Computed values

| Crystal | Symmetry | System | Method | Mean outward shift of the defect site's first shell of neighbours [Å] | Largest shift of a host atom [Å] |
|---|---|---|---|---|---|
| trigonal HfSSe | P3m1 | V<sub>Se</sub><sup>0</sup> (site 2 of 3), 36-atom cell | PBE+D3(BJ) | 0.060 | 0.061 |
| trigonal Al<sub>3</sub>PAs<sub>2</sub> | P3m1 | V<sub>Al</sub><sup>0</sup> (site 6 of 6), 36-atom cell | PBE | -0.162 | 0.225 |
| rhombohedral Mo<sub>6</sub>SbS<sub>8</sub> | R-3 | Sb<sub>S</sub><sup>0</sup> (next to 3 Mo and 1 Sb), 30-atom cell | PBEsol | 0.124 | 0.311 |
| Ru2Cl3Br3 | Amm2 | neutral Ru-on-Cl antisite (site 1 of 2), 32-atom cell | rev-vdW-DF2 | -0.368 | 0.789 |